First-principles data

With r2SCAN, we obtain for an O atom (bonded to 4 In; 2.92 Å from the defect) at interstitial H (charge +1; as a hydroxyl; nearest metals In at 2.6 Å, In at 2.8 Å, In at 2.8 Å, Ga at 3.3 Å and In at 3.6 Å) in amorphous In-Ga oxide (In:Ga = 2:1) (remark: not checked against measurements; a learned potential made the glass; without the cell's charged background, about 0.2 eV higher per unit of positive charge; with the core hole its sign may differ) an initial-state O 1s core-level binding energy shift relative to the O average in the defect-free film of -0.33 eV and an initial-state O 1s core-level binding energy shift relative to the same atom in the defect-free structure of -0.10 eV. With r2SCAN, we obtain for an O atom (bonded to 3 Ga; 3.94 Å from the defect) at interstitial H (charge -1; as a hydroxyl; nearest metals Zn at 2.5 Å, Ga at 2.5 Å, Zn at 2.6 Å, Ga at 2.8 Å and Ga at 3.0 Å) in amorphous gallium zinc oxide with an atomic Ga:Zn ratio of 5:1 (remark: not checked against measurements; a learned potential made the glass; metals trap two of the electrons; without the cell's charged background, about 0.2 eV higher per unit of positive charge; with the core hole its sign may differ) an initial-state O 1s core-level binding energy shift relative to the O average in the defect-free film of -0.20 eV and an initial-state O 1s core-level binding energy shift relative to the same atom in the defect-free structure of -0.06 eV. With r2SCAN, we obtain for an O atom (bonded to 1 In and 2 Ga; 3.92 Å from the defect) at an O vacancy holding one H (charge +1; as H on metal; the missing O was bonded to 1 In and 3 Ga; nearest metals Ga at 1.9 Å, Ga at 2.1 Å, Ga at 2.5 Å, In at 2.5 Å and Ga at 3.2 Å) in amorphous indium gallium zinc oxide with an atomic ratio of In:Ga:Zn = 1:4:1 (remark: not checked against measurements; a learned potential made the glass; without the cell's charged background, about 0.2 eV higher per unit of positive charge; with the core hole its sign may differ) an initial-state O 1s core-level binding energy shift relative to the O average in the defect-free film of -0.33 eV and an initial-state O 1s core-level binding energy shift relative to the same atom in the defect-free structure of 0.29 eV. With r2SCAN, we obtain for an O atom (bonded to 2 Ga and 1 Zn; 3.02 Å from the defect) at an O vacancy (charge +2; the missing O was bonded to 4 Zn; nearest metals Zn at 2.4 Å, Zn at 2.8 Å, Zn at 3.0 Å, Zn at 3.1 Å and Ga at 3.6 Å) in amorphous indium gallium zinc oxide with an atomic ratio of In:Ga:Zn = 1:3:6 (remark: not checked against measurements; a learned potential made the glass; includes a lasting rearrangement of the glass; without the cell's charged background, about 0.2 eV higher per unit of positive charge; with the core hole its sign may differ) an initial-state O 1s core-level binding energy shift relative to the O average in the defect-free film of 0.37 eV and an initial-state O 1s core-level binding energy shift relative to the same atom in the defect-free structure of 0.10 eV. With r2SCAN, we obtain for an O atom (bonded to 3 In; 2.20 Å from the defect) at interstitial H (charge +1; as a hydroxyl; nearest metals In at 2.6 Å, In at 2.6 Å, In at 3.0 Å, In at 3.4 Å and In at 3.4 Å) in amorphous indium gallium oxide with an atomic In:Ga ratio of 1:1 (remark: not checked against measurements; a learned potential made the glass; without the cell's charged background, about 0.2 eV higher per unit of positive charge; with the core hole its sign may differ) an initial-state O 1s core-level binding energy shift relative to the O average in the defect-free film of -0.38 eV and an initial-state O 1s core-level binding energy shift relative to the same atom in the defect-free structure of 0.11 eV. Calculations on an O atom (bonded to 3 In and 1 Ga; to 4 In without the defect; 1.72 Å from the defect) at an O vacancy (charge +2; the missing O was bonded to 2 In and 1 Ga; nearest metals Ga at 1.3 Å, In at 2.4 Å, In at 2.5 Å, Zn at 2.9 Å and In at 3.3 Å) in amorphous indium gallium zinc oxide with an atomic ratio of In:Ga:Zn = 10:1:1 with r2SCAN (remark: not checked against measurements; a learned potential made the glass; includes a lasting rearrangement of the glass; without the cell's charged background, about 0.2 eV higher per unit of positive charge; with the core hole its sign may differ) yield an initial-state O 1s core-level binding energy shift relative to the O average in the defect-free film of -0.03 eV and an initial-state O 1s core-level binding energy shift relative to the same atom in the defect-free structure of 0.32 eV. With r2SCAN, we obtain for an O atom (bonded to 1 In and 2 Ga; 2.72 Å from the defect) at interstitial H (charge -1; as H on metal; nearest metals In at 1.8 Å, Ga at 2.5 Å, Ga at 2.7 Å, Ga at 2.9 Å and Ga at 3.0 Å) in amorphous In-Ga oxide (In:Ga = 1:5) (remark: not checked against measurements; a learned potential made the glass; usually not the lowest form at this charge; without the cell's charged background, about 0.2 eV higher per unit of positive charge; with the core hole its sign may differ) an initial-state O 1s core-level binding energy shift relative to the O average in the defect-free film of 0.24 eV and an initial-state O 1s core-level binding energy shift relative to the same atom in the defect-free structure of -0.46 eV. Calculations on an O atom (bonded to 1 In and 2 Ga; 2.68 Å from the defect) at an O vacancy (charge 0; the missing O was bonded to 3 Ga; nearest metals Ga at 1.5 Å, Ga at 1.6 Å, Ga at 2.6 Å, In at 3.1 Å and Ga at 3.4 Å) in amorphous indium gallium oxide with an atomic In:Ga ratio of 1:2 with r2SCAN (remark: not checked against measurements; a learned potential made the glass; with the core hole its sign may differ) yield an initial-state O 1s core-level binding energy shift relative to the O average in the defect-free film of 0.14 eV and an initial-state O 1s core-level binding energy shift relative to the same atom in the defect-free structure of -0.06 eV. Calculations on an O atom (bonded to 4 Zn; 3.78 Å from the defect) at an O vacancy (charge 0; the missing O was bonded to 1 In and 3 Zn; nearest metals Zn at 1.6 Å, Zn at 2.1 Å, Zn at 2.3 Å, In at 2.6 Å and Zn at 3.3 Å) in amorphous indium zinc oxide with an atomic In:Zn ratio of 1:5 with r2SCAN (remark: not checked against measurements; a learned potential made the glass; with the core hole its sign may differ) yield an initial-state O 1s core-level binding energy shift relative to the O average in the defect-free film of 0.20 eV and an initial-state O 1s core-level binding energy shift relative to the same atom in the defect-free structure of -0.04 eV. With r2SCAN, we obtain for an O atom (bonded to 3 Ga; 2.43 Å from the defect) at an O vacancy holding two H (charge 0; as two H on metals; the missing O was bonded to 2 Ga and 1 Zn; nearest metals Ga at 1.7 Å, Zn at 1.8 Å, Ga at 2.1 Å, Ga at 3.0 Å and Ga at 3.3 Å) in amorphous gallium zinc oxide with an atomic Ga:Zn ratio of 2:1 (remark: not checked against measurements; a learned potential made the glass; with the core hole its sign may differ) an initial-state O 1s core-level binding energy shift relative to the O average in the defect-free film of -0.30 eV and an initial-state O 1s core-level binding energy shift relative to the same atom in the defect-free structure of 0.11 eV. With r2SCAN, we obtain for an O atom (bonded to 1 In and 2 Zn; 3.81 Å from the defect) at interstitial H (charge -1; as H on metal; nearest metals Zn at 1.7 Å, In at 2.0 Å, Zn at 2.8 Å, In at 3.3 Å and Zn at 3.4 Å) in amorphous In-Ga-Zn oxide (In:Ga:Zn = 1:1:4) (remark: not checked against measurements; a learned potential made the glass; usually not the lowest form at this charge; without the cell's charged background, about 0.2 eV higher per unit of positive charge; with the core hole its sign may differ) an initial-state O 1s core-level binding energy shift relative to the O average in the defect-free film of -0.14 eV and an initial-state O 1s core-level binding energy shift relative to the same atom in the defect-free structure of -0.01 eV. Calculations on an O atom (bonded to 3 In and 1 Zn; 3.93 Å from the defect) at an O vacancy with one H 2.3 Å away (charge -1; as H on metal; the missing O was bonded to 1 In, 2 Ga and 1 Zn; the metals nearest to the vacant site are Ga at 1.6 Å, In at 1.7 Å, Ga at 2.5 Å, Zn at 2.6 Å and In at 3.7 Å) in amorphous indium gallium zinc oxide with an atomic ratio of In:Ga:Zn = 1:2:1 with r2SCAN (remark: not checked against measurements; a learned potential made the glass; metals trap two of the electrons, and in HSE06 such forms are almost never as stable as charge +1; without the cell's charged background, about 0.2 eV higher per unit of positive charge; with the core hole its sign may differ) yield an initial-state O 1s core-level binding energy shift relative to the O average in the defect-free film of 0.23 eV and an initial-state O 1s core-level binding energy shift relative to the same atom in the defect-free structure of -0.05 eV. With r2SCAN, we obtain for an O atom (bonded to 2 In and 2 Ga; 3.55 Å from the defect) at an O vacancy (charge +2; the missing O was bonded to 1 In, 2 Ga and 1 Zn; nearest metals In at 2.0 Å, Ga at 2.0 Å, Zn at 2.2 Å, Ga at 2.4 Å and Ga at 3.4 Å) in amorphous indium gallium zinc oxide with an atomic ratio of In:Ga:Zn = 2:3:1 (remark: not checked against measurements; a learned potential made the glass; includes a lasting rearrangement of the glass; without the cell's charged background, about 0.2 eV higher per unit of positive charge; with the core hole its sign may differ) an initial-state O 1s core-level binding energy shift relative to the O average in the defect-free film of -0.48 eV and an initial-state O 1s core-level binding energy shift relative to the same atom in the defect-free structure of -0.46 eV. Calculations on an O atom (bonded to 1 Ga and 3 Zn; 3.87 Å from the defect) at an O vacancy (charge +2; the missing O was bonded to 1 Ga and 2 Zn; nearest metals Zn at 2.3 Å, Zn at 2.6 Å, Ga at 2.9 Å, Zn at 3.1 Å and Zn at 3.1 Å) in amorphous gallium zinc oxide with an atomic Ga:Zn ratio of 1:2 with r2SCAN (remark: not checked against measurements; a learned potential made the glass; without the cell's charged background, about 0.2 eV higher per unit of positive charge; with the core hole its sign may differ) yield an initial-state O 1s core-level binding energy shift relative to the O average in the defect-free film of 0.44 eV and an initial-state O 1s core-level binding energy shift relative to the same atom in the defect-free structure of -0.10 eV. Calculations on an O atom (bonded to 2 Ga and 1 Zn; 3.05 Å from the defect) at interstitial H (charge -1; as H on metal; nearest metals Zn at 1.6 Å, Zn at 1.7 Å, Zn at 2.7 Å, Zn at 2.9 Å and Zn at 3.0 Å) in amorphous gallium zinc oxide with an atomic Ga:Zn ratio of 1:5 with r2SCAN (remark: not checked against measurements; a learned potential made the glass; usually not the lowest form at this charge; includes a lasting rearrangement of the glass; without the cell's charged background, about 0.2 eV higher per unit of positive charge; with the core hole its sign may differ) yield an initial-state O 1s core-level binding energy shift relative to the O average in the defect-free film of 0.05 eV and an initial-state O 1s core-level binding energy shift relative to the same atom in the defect-free structure of -0.03 eV. With r2SCAN, we obtain for an O atom (bonded to 4 In; 3.27 Å from the defect) at an O vacancy (charge +2; the missing O was bonded to 3 In and 1 Zn; nearest metals In at 2.0 Å, Zn at 2.2 Å, In at 2.4 Å, In at 2.5 Å and In at 3.5 Å) in amorphous In-Zn oxide (In:Zn = 1:1) (remark: not checked against measurements; a learned potential made the glass; without the cell's charged background, about 0.2 eV higher per unit of positive charge; with the core hole its sign may differ) an initial-state O 1s core-level binding energy shift relative to the O average in the defect-free film of 0.26 eV and an initial-state O 1s core-level binding energy shift relative to the same atom in the defect-free structure of -0.14 eV. With r2SCAN, we obtain for an O atom (neighbours Ga at 1.81 Å (which has 4 O), Zn at 1.92 Å (4 O), Ga at 1.95 Å (5 O)) in amorphous gallium zinc oxide with an atomic Ga:Zn ratio of 1:1 (quenched structure 4, no defects) (remark: not checked against measurements; a learned potential made the glass) an initial-state O 1s core-level binding energy shift relative to the O average in the defect-free film of -0.10 eV. Calculations on an O atom (bonded to 2 In and 2 Zn; 4.00 Å from the defect) at interstitial H (charge -1; as H on metal; nearest metals Zn at 1.6 Å, In at 1.9 Å, Zn at 2.1 Å, Zn at 2.6 Å and Zn at 3.2 Å) in amorphous In-Zn oxide (In:Zn = 1:2) with r2SCAN (remark: not checked against measurements; a learned potential made the glass; usually not the lowest form at this charge; without the cell's charged background, about 0.2 eV higher per unit of positive charge; with the core hole its sign may differ) yield an initial-state O 1s core-level binding energy shift relative to the O average in the defect-free film of 0.03 eV and an initial-state O 1s core-level binding energy shift relative to the same atom in the defect-free structure of -0.12 eV. With r2SCAN, we obtain for an O atom (bonded to 2 In and 1 Ga; 3.50 Å from the defect) at interstitial H (charge -1; as a hydroxyl; nearest metals In at 2.6 Å, In at 2.6 Å, In at 3.0 Å, In at 3.0 Å and Ga at 3.2 Å) in amorphous indium gallium oxide with an atomic In:Ga ratio of 3:1 (remark: not checked against measurements; a learned potential made the glass; it may ionize in a larger cell; metals trap two of the electrons, and in HSE06 such forms are almost never as stable as charge +1; includes a lasting rearrangement of the glass; without the cell's charged background, about 0.2 eV higher per unit of positive charge; with the core hole its sign may differ) an initial-state O 1s core-level binding energy shift relative to the O average in the defect-free film of 0.09 eV and an initial-state O 1s core-level binding energy shift relative to the same atom in the defect-free structure of 0.03 eV. Calculations on an O atom (bonded to 1 In, 1 Ga and 2 Zn; 2.86 Å from the defect) at an O vacancy holding one H (charge -1; as H on metal; the missing O was bonded to 1 In, 1 Ga and 1 Zn; nearest metals Zn at 1.7 Å, Ga at 1.7 Å, In at 2.3 Å, In at 2.8 Å and Zn at 3.2 Å) in amorphous In-Ga-Zn oxide (In:Ga:Zn = 2:1:3) with r2SCAN (remark: not checked against measurements; a learned potential made the glass; it may ionize in a larger cell; metals trap two of the electrons, and in HSE06 such forms are almost never as stable as charge +1; without the cell's charged background, about 0.2 eV higher per unit of positive charge; with the core hole its sign may differ) yield an initial-state O 1s core-level binding energy shift relative to the O average in the defect-free film of 0.51 eV and an initial-state O 1s core-level binding energy shift relative to the same atom in the defect-free structure of 0.18 eV. Calculations on an O atom (bonded to 4 In; 3.80 Å from the defect) at interstitial H (charge +1; as a hydroxyl; nearest metals In at 2.6 Å, In at 2.6 Å, In at 2.9 Å, In at 3.4 Å and In at 3.5 Å) in amorphous indium zinc oxide with an atomic In:Zn ratio of 2:1 with r2SCAN (remark: not checked against measurements; a learned potential made the glass; without the cell's charged background, about 0.2 eV higher per unit of positive charge; with the core hole its sign may differ) yield an initial-state O 1s core-level binding energy shift relative to the O average in the defect-free film of 0.36 eV and an initial-state O 1s core-level binding energy shift relative to the same atom in the defect-free structure of 0.06 eV. Calculations on an O atom (bonded to 3 In and 1 Zn; 3.07 Å from the defect) at an O vacancy (charge +2; the missing O was bonded to 2 In and 1 Zn; nearest metals In at 2.2 Å, In at 2.3 Å, Zn at 2.5 Å, Zn at 2.9 Å and Ga at 3.5 Å) in amorphous indium gallium zinc oxide with an atomic ratio of In:Ga:Zn = 2:1:2 with r2SCAN (remark: not checked against measurements; a learned potential made the glass; without the cell's charged background, about 0.2 eV higher per unit of positive charge; with the core hole its sign may differ) yield an initial-state O 1s core-level binding energy shift relative to the O average in the defect-free film of 0.58 eV and an initial-state O 1s core-level binding energy shift relative to the same atom in the defect-free structure of 0.54 eV. Calculations on an O atom (bonded to 2 In and 2 Ga; 3.81 Å from the defect) at interstitial H (charge +1; as a hydroxyl; nearest metals Ga at 2.4 Å, Ga at 2.5 Å, Ga at 2.5 Å, Zn at 2.6 Å and In at 3.1 Å) in amorphous In-Ga-Zn oxide (In:Ga:Zn = 1:3:2) with r2SCAN (remark: not checked against measurements; a learned potential made the glass; without the cell's charged background, about 0.2 eV higher per unit of positive charge; with the core hole its sign may differ) yield an initial-state O 1s core-level binding energy shift relative to the O average in the defect-free film of 0.30 eV and an initial-state O 1s core-level binding energy shift relative to the same atom in the defect-free structure of 0.09 eV. Calculations on an O atom (bonded to 1 Ga and 2 Zn; 2.92 Å from the defect) at an O vacancy holding one H (charge +1; as H on metal; the missing O was bonded to 1 Ga and 2 Zn; nearest metals Ga at 1.9 Å, Zn at 1.9 Å, Zn at 2.5 Å, Ga at 3.3 Å and Zn at 3.4 Å) in amorphous In-Ga-Zn oxide (In:Ga:Zn = 1:1:2) with r2SCAN (remark: not checked against measurements; a learned potential made the glass; without the cell's charged background, about 0.2 eV higher per unit of positive charge; with the core hole its sign may differ) yield an initial-state O 1s core-level binding energy shift relative to the O average in the defect-free film of -0.01 eV and an initial-state O 1s core-level binding energy shift relative to the same atom in the defect-free structure of 0.29 eV. Calculations on an O atom (of a hydroxyl; neighbours Zn at 1.89 Å (which has 4 O), Zn at 1.97 Å (5 O); H at 0.968 Å; 0.97 Å from the defect) at interstitial H (charge -1; as a hydroxyl; nearest metals Zn at 2.4 Å, Zn at 2.5 Å, Ga at 2.9 Å, Ga at 3.2 Å and In at 3.3 Å) in amorphous indium gallium zinc oxide with an atomic ratio of In:Ga:Zn = 3:1:2 with r2SCAN (remark: not checked against measurements; a learned potential made the glass; it may ionize in a larger cell; metals trap two of the electrons, and in HSE06 such forms are almost never as stable as charge +1; includes a lasting rearrangement of the glass; without the cell's charged background, about 0.2 eV higher per unit of positive charge; with the core hole its sign may differ) yield an initial-state O 1s core-level binding energy shift relative to the O average in the defect-free film of 0.23 eV and an initial-state O 1s core-level binding energy shift relative to the same atom in the defect-free structure of 0.50 eV. With r2SCAN, we obtain for an O atom (bonded to 2 In and 1 Ga; 3.86 Å from the defect) at interstitial H (charge +1; as a hydroxyl; nearest metals In at 2.4 Å, Zn at 2.6 Å, In at 2.6 Å, In at 2.9 Å and Ga at 3.0 Å) in amorphous indium gallium zinc oxide with an atomic ratio of In:Ga:Zn = 3:1:1 (remark: not checked against measurements; a learned potential made the glass; without the cell's charged background, about 0.2 eV higher per unit of positive charge; with the core hole its sign may differ) an initial-state O 1s core-level binding energy shift relative to the O average in the defect-free film of 0.11 eV and an initial-state O 1s core-level binding energy shift relative to the same atom in the defect-free structure of 0.08 eV. Calculations on an O atom (bonded to 2 Ga and 1 Zn; 2.81 Å from the defect) at an O vacancy with one H 4.2 Å away (charge -1; as H on metal; the missing O was bonded to 2 In and 1 Zn; the metals nearest to the vacant site are In at 1.6 Å, In at 1.8 Å, Zn at 2.2 Å, Zn at 2.6 Å and In at 3.4 Å) in low-density a-InGaZnO4 model with ρ = 5.24 g·cm⁻³ with r2SCAN (remark: not checked against measurements; a learned potential made the glass; metals trap two of the electrons, and in HSE06 such forms are almost never as stable as charge +1; without the cell's charged background, about 0.2 eV higher per unit of positive charge; with the core hole its sign may differ) yield an initial-state O 1s core-level binding energy shift relative to the O average in the defect-free film of -0.49 eV and an initial-state O 1s core-level binding energy shift relative to the same atom in the defect-free structure of -0.22 eV. With r2SCAN, we obtain for an O atom (bonded to 1 In, 1 Ga and 1 Zn; to 2 In, 1 Ga and 1 Zn without the defect; 3.50 Å from the defect) at interstitial H (charge -1; as a hydroxyl; nearest metals Zn at 2.5 Å, Zn at 2.8 Å, In at 2.8 Å, In at 2.8 Å and Zn at 2.8 Å) in amorphous indium gallium zinc oxide with an atomic ratio of In:Ga:Zn = 5:1:3 (remark: not checked against measurements; a learned potential made the glass; it may ionize in a larger cell; metals trap two of the electrons, and in HSE06 such forms are almost never as stable as charge +1; includes a lasting rearrangement of the glass; without the cell's charged background, about 0.2 eV higher per unit of positive charge; with the core hole its sign may differ) an initial-state O 1s core-level binding energy shift relative to the O average in the defect-free film of 0.05 eV and an initial-state O 1s core-level binding energy shift relative to the same atom in the defect-free structure of 0.03 eV. Calculations on an O atom (bonded to 2 In and 1 Ga; 2.97 Å from the defect) at an O vacancy holding one H (charge -1; as H on metal; the missing O was bonded to 1 In, 1 Ga and 2 Zn; nearest metals Ga at 1.8 Å, Zn at 2.1 Å, In at 2.4 Å, Zn at 2.7 Å and Ga at 3.2 Å) in amorphous indium gallium zinc oxide with an atomic ratio of In:Ga:Zn = 3:2:1 with r2SCAN (remark: not checked against measurements; a learned potential made the glass; it may ionize in a larger cell; metals trap two of the electrons, and in HSE06 such forms are almost never as stable as charge +1; without the cell's charged background, about 0.2 eV higher per unit of positive charge; with the core hole its sign may differ) yield an initial-state O 1s core-level binding energy shift relative to the O average in the defect-free film of -0.10 eV and an initial-state O 1s core-level binding energy shift relative to the same atom in the defect-free structure of -0.18 eV. With r2SCAN, we obtain for an O atom (bonded to 4 In; 3.83 Å from the defect) at interstitial H (charge -1; as a hydroxyl; nearest metals In at 2.4 Å, Ga at 2.5 Å, In at 2.5 Å, In at 2.6 Å and Zn at 2.7 Å) in amorphous indium gallium zinc oxide with an atomic ratio of In:Ga:Zn = 4:1:1 (remark: not checked against measurements; a learned potential made the glass; it may ionize in a larger cell; metals trap two of the electrons, and in HSE06 such forms are almost never as stable as charge +1; includes a lasting rearrangement of the glass; without the cell's charged background, about 0.2 eV higher per unit of positive charge; with the core hole its sign may differ) an initial-state O 1s core-level binding energy shift relative to the O average in the defect-free film of 0.18 eV and an initial-state O 1s core-level binding energy shift relative to the same atom in the defect-free structure of 0.01 eV. Calculations on an O atom (neighbours In at 2.03 Å (which has 6 O), In at 2.03 Å (6 O), In at 2.10 Å (6 O); 3.63 Å from the defect) at an O vacancy holding one H (charge -1; as H on metal; the missing O was bonded to 3 In; nearest metals In at 1.8 Å, In at 2.1 Å, In at 2.4 Å, In at 3.4 Å and In at 3.6 Å) in amorphous indium zinc oxide with an atomic In:Zn ratio of 5:1 with r2SCAN (remark: not checked against measurements; a learned potential made the glass; it may ionize in a larger cell; metals trap two of the electrons, and in HSE06 such forms are almost never as stable as charge +1; without the cell's charged background, about 0.2 eV higher per unit of positive charge; with the core hole its sign may differ) yield an initial-state O 1s core-level binding energy shift relative to the O average in the defect-free film of -0.58 eV and an initial-state O 1s core-level binding energy shift relative to the same atom in the defect-free structure of -0.54 eV. With r2SCAN, we obtain for an O atom (of a hydroxyl; neighbours Zn at 2.02 Å (which has 4 O), In at 2.12 Å (5 O), In at 2.37 Å (6 O); H at 0.972 Å; 0.97 Å from the defect) at two interstitial H from a split H2 (charge 0; as one H on metal and a hydroxyl; the metals nearest to either H are Zn at 1.7 Å, Zn at 1.8 Å, In at 2.7 Å, Zn at 2.7 Å and Zn at 2.7 Å) in amorphous indium gallium zinc oxide with an atomic ratio of In:Ga:Zn = 5:1:6 (remark: not checked against measurements; a learned potential made the glass; with the core hole its sign may differ) an initial-state O 1s core-level binding energy shift relative to the O average in the defect-free film of 1.16 eV and an initial-state O 1s core-level binding energy shift relative to the same atom in the defect-free structure of 1.81 eV.